compound & case & theory & remark & substitution energy relative to the clean slab, per O replaced by NH, with NH3 as reactant and H2O as by-product (negative if exothermic) [eV] \\
\hline
freestanding HfO2 thin film with (111) surfaces and 5 cation layers derived from the cubic P-43m structure & 2 × (O → NH) per face per cell, cell area 44 Å² & PBEsol on r2SCAN+rVV10 geometries & not checked against measurements; the film left that phase as it relaxed, and what it became depends on the search; the bare film was held to its symmetry & 0.810 \\